Calculated properties

r²SCAN+rVV10 run on SiH₃(NiPr₂) on Mo(110) precovered with 0.5 ML O in threefold hollow sites, (2×1) cell, molecular adsorption, coverage 0.89 nm⁻² (remark: at best metastable, as a reacted form is lower in r2SCAN+rVV10) finished: shortest H(adsorbate)-Mo(surface) bond length = 1.93 Å, largest change in silicon-hydrogen bond length on adsorption = 0.108 Å, largest change in silicon-nitrogen bond length on adsorption = -0.020 Å